Simulation summary

With vdW-DF-cx, we obtain for C24H10F24N10Co2 [P-1] a calculated energy band gap of 1.52 eV.
With vdW-DF-C09, we obtain for tetragonal AlLaZn3 [I4mm, tetragonal] (under 4 GPa) a calculated energy band gap of 0.00 eV.
Calculations on C6H4F8N2O6 [P-1] (at 2 GPa) with rVV10 (remark: doubtful: the cell isn't fully relaxed) yield a calculated energy band gap of 4.13 eV.
With rVV10, we obtain for C15H10O2 [P-1] (at 4.5 GPa) a calculated energy band gap of 1.30 eV.